When a free-standing (-111) slab of monoclinic (P21/c) Hf0.5Zr0.5O2 with 6 cation layers (Hf and Zr in alternate planes, with 2 H2O taken up on each face per 44 Å² cell) is calculated with LDA on r2SCAN+rVV10 geometries (remark: not checked against measurements; sensitive to the arrangement of H), the absolute vacuum-level difference between the two surfaces is 0.03 eV.